NbPd2Zn [Fmmm], on the lattice of VPd2Zn
functional: DFT (r2SCAN)
theoretical bandgap: 0.0 eV